Simulation summary

| compound | space group | system | method | result |
|---|---|---|---|---|
| orthorhombic V3B4 | Immm, orthorhombic | - | GGA-PBEsol | longest distance from B to its first shell of neighbours 1.753 Å |
| Li2MgMn3O8 | R-3m | -2.4% uniaxial strain along [0001] | PET-OMat-S (machine-learned potential) | volume 10.1 Å³ per atom |
| orthorhombic Ga | Cmce, orthorhombic | (001) in-plane biaxial strain of -1.5% | PET-OMAD-S (machine-learned potential) | energy relative to the unstrained cell 2.897 meV/atom; mean in-plane stress, positive in tension -1.689 GPa |
| trigonal PbGe2C3 | P3m1, trigonal | - | r²SCAN | volume 14.0 Å³ per atom |
| half-Heusler ZrNiGe | F-43m | - | GGA-PBE | formation energy -0.78 eV per atom |
| Nb2MoRu9 | P4/mmm | -4.5% biaxial strain in the (110) plane | r²SCAN | strain normal to the (110) plane 3.879 % |
| orthorhombic InGa2Al2P5 | Imm2, orthorhombic | (010) in-plane biaxial strain of -1.2% | DFT-LDA | lattice constant a 3.840 Å; lattice constant b 3.923 Å; lattice constant c 27.20 Å; density 3.754 g/cm³; mean distance to the nearest neighbour 2.352 Å; shortest distance from Al to its first shell of neighbours 2.342 Å |
| rhombohedral MgZnSe2 | R-3m, rhombohedral | - | r²SCAN | lowest optical phonon at the zone centre (negative if imaginary) 60.95 cm⁻¹ |